Calculations on two-step thermal ALD of Rh on Rh(100), with a [RhCl(PF3)2]2 dose followed by a NH3 dose (doses: 10 Pa for 2 s then 100 Pa for 10 s, with 5 s purges) with a mean-field microkinetic model on r²SCAN+rVV10//rev-vdW-DF2 (worse than guessing on published processes) (remark: this model missed its lab check; depends on steps whose barriers are unknown; saturation is unsure, as dense layers rebuild the surface; no growth of Rh; that may be false, as this functional puts deposition too far uphill; not yet steady) yield a net Rh growth per cycle (100 °C) of 0.021 atoms/nm².